With GGA-PBEsol, we obtain for tetragonal ordered BaMo₀.₅W₀.₅O₄ (No. 82) (remark: doubtful: it includes the strain energy of another functional's geometry) an energy of mixing from BaWO4 and BaMoO4 in the I41/a structure of 0.735 meV/atom.